{"formula": "amorphous HfO₂-ZrO₂ (molar ratio 59:41)", "xc": "r²SCAN+rVV10", "remark": "a learned potential made the glass", "harmonic vibrational heat capacity per unit mass at 100 K [J/g·K]": 0.131, "harmonic vibrational heat capacity per unit mass at 150 K [J/g·K]": 0.200, "harmonic vibrational heat capacity per unit mass at 200 K [J/g·K]": 0.255, "harmonic vibrational heat capacity per unit mass at 250 K [J/g·K]": 0.295, "harmonic vibrational heat capacity per unit mass at 300 K [J/g·K]": 0.324, "harmonic vibrational heat capacity per unit mass at 400 K [J/g·K]": 0.361}
{"formula": "amorphous (MgO)₀.₄₂₄(SiO₂)₀.₃₆₄(B₂O₃)₀.₁₆₄(Al₂O₃)₀.₀₄₈", "xc": "r²SCAN+rVV10", "remark": "a learned potential made the glass", "harmonic vibrational heat capacity per unit mass at 100 K [J/g·K]": 0.293, "harmonic vibrational heat capacity per unit mass at 150 K [J/g·K]": 0.468, "harmonic vibrational heat capacity per unit mass at 200 K [J/g·K]": 0.613, "harmonic vibrational heat capacity per unit mass at 250 K [J/g·K]": 0.733, "harmonic vibrational heat capacity per unit mass at 300 K [J/g·K]": 0.831, "harmonic vibrational heat capacity per unit mass at 400 K [J/g·K]": 0.976}
{"formula": "amorphous (SiO₂)₀.₆₅(ZnO)₀.₃₅", "xc": "r²SCAN+rVV10", "remark": "a learned potential made the glass", "harmonic vibrational heat capacity per unit mass at 100 K [J/g·K]": 0.261, "harmonic vibrational heat capacity per unit mass at 150 K [J/g·K]": 0.384, "harmonic vibrational heat capacity per unit mass at 200 K [J/g·K]": 0.484, "harmonic vibrational heat capacity per unit mass at 250 K [J/g·K]": 0.566, "harmonic vibrational heat capacity per unit mass at 300 K [J/g·K]": 0.632, "harmonic vibrational heat capacity per unit mass at 400 K [J/g·K]": 0.732}
{"formula": "amorphous Sc50Y50 oxide", "xc": "r²SCAN+rVV10", "remark": "a learned potential made the glass", "harmonic vibrational heat capacity per unit mass at 500 K [J/g·K]": 0.623, "harmonic vibrational heat capacity per unit mass at 600 K [J/g·K]": 0.641}